First-principles data

HSE06 on r2SCAN geometries predicts that an O atom (bonded to 2 In, 1 Ga and 1 Zn; 2.77 Å from the defect) at an O vacancy holding two H (charge +2; as one H on metal and a hydroxyl; the missing O was bonded to 1 In and 3 Zn; nearest metals Zn at 1.9 Å, In at 1.9 Å, Zn at 2.0 Å, Zn at 3.1 Å and Zn at 3.2 Å) in InGaZnO₄ (amorphous, low density, 4.75 g/cm³) (remark: such values missed their lab check; a learned potential made the glass) has a ¹⁷O quadrupolar coupling constant C_Q of 3.71 MHz.